Simulation summary

According to HSE06 hybrid DFT, neutral O in an interstitial position in In2Al3N5 (No. 119) (50-atom cell, chemical potentials of the pure elements) (remark: doubtful: it includes the strain energy of another functional's geometry) has a defect formation energy of 0.53 eV.
At the SevenNet-l3i5 (machine-learned potential) level, Ca2Cu3O5 (Cmmm) (remark: without LO-TO splitting) shows a highest phonon wavenumber at q = 0 (without LO–TO splitting) of 550 1/cm.
At the DFT (PBEsol) level, Pt3O4 (No. 223) shows a formation energy per atom of -0.51 eV atom⁻¹. Measurements on Pt3O4 (phase not stated) find a formation enthalpy of -39 kcal/mol, or -0.242 eV/atom (298 K).
At the SCAN+rVV10 level, Sb substituting for N (site 3 of 3) in In3Ga2N5 (No. 44) (on 1 of 15 sublattice sites) (remark: doubtful: it includes the strain energy of another functional's geometry) shows a substitution energy E_sub of 3.86 eV.
According to DD-r2SCANH, a neutral Mg-site vacancy in MgCdO2 (No. 122) (supercell of 32 atoms) has a calculated maximum gap around the Fermi energy of 2.047 eV, a calculated HOMO-LUMO energy gap ΔEHL of 2.047 eV, a total magnetization of the cell of 2 μ_B and a maximum local spin moment of 0.505 μ_B.
According to DFT (PBEsol), Se substituting for S (site 2 of 3) in Pb2STe (No. 1) (on 1 of 6 sublattice sites) has a cell length a of 4.376 angstrom, a lattice parameter b of 7.588 angstrom, a c lattice constant of 11.57 angstrom, a mean distance between the dopant and its 6 nearest neighbours of 3.065 angstrom and a relative change in volume per atom of 0.805 %.
At the HSE03 level, the (110) surface of Ti2Pd2GaBi (I-42d) (4.3 Å film) (remark: doubtful: the gap is so narrow that the bands may be crossed or inverted) shows a calculated E_gap of 0.11 eV.
According to PBEsol+D3(BJ), Cu2B2S2TeSe (No. 5) (remark: doubtful: it includes the strain energy of another functional's geometry) has a ΔH_mix relative to CuBSSe (I212121) and CuBSTe (I212121) of 8.429 meV/atom.
According to optB86b-vdW, the (110) facet of Tl2ReCl2Br4 (No. 12) (11.5 Å thick) (remark: not the ground state) has a net magnetic moment μ of 0.33 Bohr magnetons per atom.
At the r2SCAN meta-GGA level, a neutral Cs-site vacancy in CsNa2SbSe4 (No. 121) (supercell of 32 atoms) shows an average outward relaxation of the first-neighbor shell around the defect of -0.007 angstrom and a max. displacement of host atoms of 0.130 angstrom.
According to r2SCAN meta-GGA, Ta3NbRh12 (No. 229) has a volume of 14.5 Å³ per atom.
At the HSE12s level, CrNiP (No. 62) (remark: not the ground state) shows an average DOS within approximately ±0.4 eV of the Fermi level of 0.140 states/eV per atom, a spin polarisation near the Fermi level of 39.78 % and a maximum local spin moment of 3.249 μ_B.
At the DD-r2SCANH level, SnGe2Si5 (No. 25) shows a calculated maximum gap around the Fermi energy of 0.802 eV and a calculated HOMO-LUMO energy gap ΔEHL of 0.802 eV.
According to PBEsol+DMFT, Co substituting for Sn in rock-salt SnSe (No. 225) (3.7% Co substitution) has a largest local d moment surviving at long times in the paramagnet of 1.820 μ_B and a largest unscreened (instantaneous) d-shell local moment of 1.902 μ_B.
At the HSE06 hybrid DFT level, Hf substituting for Nb in Zr4NbAu3 (P4/mmm) (1 in 4) shows an average DOS within approximately ±0.4 eV of the Fermi level of 0.780 states/eV per atom.
According to r2SCAN meta-GGA, a neutral Ni-site vacancy (next to 6 Ir and 6 Ni) in Ir4Ni5 (No. 139) (supercell of 27 atoms) has an average outward relaxation of the first-neighbor shell around the defect of -0.018 angstrom and a max. displacement of host atoms of 0.036 angstrom.
At the rVV10 level, Ga2TeS (C2/m) (remark: doubtful: the gap is so narrow that the bands may be inverted) shows an electron effective mass of 0.09 m_e.
According to HSE06 hybrid DFT, the (110) surface of RbAlS2 (Ama2) (7.8 Å film) has an ionisation energy of 5.98 eV.
According to HISS, the (110) surface of TaCoNiAl (F-43m) (4.2 Å film) (remark: doubtful: it includes the strain energy of another functional's geometry) has a surface energy σ of 2.26 J/m2.
According to r2SCAN+SOC, Sc substituting for Ba in trigonal BaSi2 (P-3m1) (16.7% Sc) has an average DOS within approximately ±0.4 eV of the Fermi level of 0.273 states/eV per atom.
At the AM05 level, Sn substituting for Te in TlSe-type InGaTe2 (No. 140) (on 1 of 16 sublattice sites) (remark: doubtful: it includes the strain energy of another functional's geometry) shows a substitution energy E_sub of 1.32 eV.
At the DFT (PBEsol) level, the (001) facet of MgFeF4 (No. 15) (7.1 Å thick) shows a surface energy σ of 0.49 J/m2.
According to HSE06 hybrid DFT, La4AlSbSeS (No. 2) has a calculated E_gap of 0.00 eV.
At the r2SCAN meta-GGA level, a neutral Ti-site vacancy in TiIrSi (No. 62) (supercell of 24 atoms) shows an average outward relaxation of the first-neighbor shell around the defect of -0.038 angstrom and a max. displacement of host atoms of 0.223 angstrom.